HSE06 ΔSCF on r2SCAN+rVV10 geometries predicts that a Si atom (in a molecule with no bond to the surface; bonded to 3 H and N) of intact adsorbed SiH3(NiPr2) on α-cristobalite SiO2 (101) with silanol number α_OH = 4.9 nm⁻² (single silanols) (coverage 0.61 per nm²) (remark: not checked against measurements) has a Si 2p3/2 core-level shift with respect to gaseous SiH3(NiPr2) (its Si bound to 3 H and N) of 0.33 eV.
PBEsol ΔSCF on r2SCAN+rVV10 geometries predicts that a Si atom (in C3H9Si; bonded to 3 C, and to O of the surface) of the adsorbed product of the step O-H* + SiMe3(NMe2) → O-SiMe3* + HNMe2 on amorphous Al2O3 surface with OH at an areal density of 7.2 nm⁻² (coverage 0.90 per nm²) (remark: not checked against measurements; one small patch, and a learned potential made the glass; the surface is metastable, as it has a lower form; the product may have lower forms) has a Si 2p3/2 binding energy minus that of Si coordinated by one N and 3 C in gas-phase N-(trimethylsilyl)dimethylamine of -0.71 eV.
PBEsol ΔSCF on r2SCAN+rVV10 geometries predicts that a Si atom (in SiH3; bonded to 3 H, and to Si of the surface) of reacted SiH3(NMe2) (split into SiH3 (on Si) and C2H6N (on Si)) on bare Si(100), with buckled dimers (p(2×2)) (coverage 0.85 per nm²) (remark: not checked against measurements; other products may be lower) has a core-level Si 2p3/2 binding-energy shift (relative to Si bonded to 3 H and N in gaseous SiH3(NMe2)) of -1.72 eV.